Calculated properties

Compound  Case  Method  Deformation energy of the surface [eV]  Deformation energy of the adsorbate [eV]  Interaction energy of the deformed adsorbate and surface [eV]  Nonlocal dispersion term of the adsorption energy [eV]  Zero-point energy change on adsorption [eV]  Highest harmonic wavenumber of the adsorbate [cm-1]
SiI4 adsorbed on silanol-terminated α-quartz SiO2(0001), 9.7 geminal Si–OH nm⁻²  molecularly adsorbed at 0.70 per nm²  r²SCAN+rVV10  0.01  0.01  -0.58  -0.40  0.01  400